TM gives tetragonal CuIn3Sb2S2 [P-4m2] a formation energy from the elements of -0.17 eV/atom.
r²SCAN+SOC predicts that monoclinic Ga2In2As2PSb [P2] has a formation energy from the elements of -0.33 eV/atom.
WC predicts that monoclinic GaAlS3 [Cc] (remark: doubtful: it includes the strain energy of another functional's geometry) has a formation energy from the elements of -0.87 eV/atom.
DFT (LDA) predicts that trigonal CrCdInF6 [P312] (remark: doubtful: it relaxed to a cell whose proportions differ from the given one's by over 8%) has a formation energy from the elements of -2.37 eV/atom.
DFT-PBEsol predicts that orthorhombic SnSi4C5 [Imm2] has a formation energy from the elements of -0.02 eV/atom.
WC predicts that triclinic V4AlZn5 [P1] (remark: doubtful: it includes the strain energy of another functional's geometry) has a formation energy from the elements of -0.02 eV/atom.
r²SCAN+D3(BJ) gives In2Te2BrI [Cm] a formation energy from the elements of -0.70 eV/atom.
DFT-r2SCAN gives orthorhombic MgCdSeS [Pmm2] a formation energy from the elements of -1.11 eV/atom.
DFT (LDA) gives MgZn2S2Te [P3m1] a formation energy from the elements of -0.87 eV/atom.
MS2 predicts that rhombohedral GaAlPAs [R3m] (remark: doubtful: it includes the strain energy of another functional's geometry) has a formation energy from the elements of -0.51 eV/atom.
DFT-r2SCAN gives orthorhombic InWO4 [Cmmm] a formation energy from the elements of -2.01 eV/atom.
vdW-DF predicts that tetragonal BaCuZn3 [I4mm] (remark: doubtful: it includes the strain energy of another functional's geometry) has a formation energy from the elements of -0.20 eV/atom.
DFT-PBEsol predicts that tetragonal YRu2AsSi [I4mm] has a formation energy from the elements of -0.89 eV/atom.
MS-PBEl gives Ni6Zn2C [Fm-3m] a formation energy from the elements of -0.13 eV/atom.
vdW-DF3-opt2 predicts that monoclinic HgPb2Cl4 [C2/m] has a formation energy from the elements of -1.06 eV/atom.
rSCAN gives tetragonal MoPt3Al2 [P4/mmm] (remark: doubtful: it includes the strain energy of another functional's geometry) a formation energy from the elements of -0.75 eV/atom.
DFT-PBEsol predicts that Ti4Si3Pt [Cmmm] (remark: doubtful: it relaxed to a cell whose proportions differ from the given one's by over 8%) has a formation energy from the elements of -0.75 eV/atom.
MACE-MPA-0 (machine-learned potential) gives tetragonal Ag2Co5 [I4/mmm] a formation energy from the elements of 0.17 eV/atom.
DFT-HSE06 predicts that tetragonal Zr2NiAs4 [P-4m2] has a formation energy from the elements of -0.93 eV/atom.
SOGGA11 gives triclinic BaAl2SiSe6 [P1] (remark: doubtful: it includes the strain energy of another functional's geometry) a formation energy from the elements of -0.93 eV/atom.
OFR2 gives cubic Si3As4 [Fd-3m] a formation energy from the elements of 0.15 eV/atom.
PET-OMAD-S (machine-learned potential) predicts that Cd2AgGaTe4 [I-42m] has a formation energy from the elements of -0.29 eV/atom.
MS2 gives CuBS2 [I-42d] (remark: doubtful: it includes the strain energy of another functional's geometry) a formation energy from the elements of -0.37 eV/atom.
DFT-PBEsol predicts that monoclinic GaAlS2Se [Cm] has a formation energy from the elements of -0.80 eV/atom.
DFT-r2SCAN predicts that rhombohedral Sc2InSe [R3m] has a formation energy from the elements of -1.10 eV/atom.
DFT-HSE06 gives tetragonal ZnIn2SnN4 [I-42m] a formation energy from the elements of 0.07 eV/atom.
DFT-r2SCAN gives cubic TaMoZn4 [F-43m] a formation energy from the elements of -0.13 eV/atom.
DFT-PBEsol predicts that Ni2Ru3 [R-3m] has a formation energy from the elements of 0.17 eV/atom.
DFT-r2SCAN gives tetragonal YCoP2 [I-4m2] a formation energy from the elements of -1.04 eV/atom.
DFT-HSE06 predicts that monoclinic RbCsAg3AuSb2 [Cm] has a formation energy from the elements of -0.24 eV/atom.
SCAN gives TaNbRu2 [Imma] (remark: doubtful: it includes the strain energy of another functional's geometry) a formation energy from the elements of -0.31 eV/atom.
DFT-HSE06 gives orthorhombic W2PtPd3 [Pmm2] a formation energy from the elements of -0.19 eV/atom.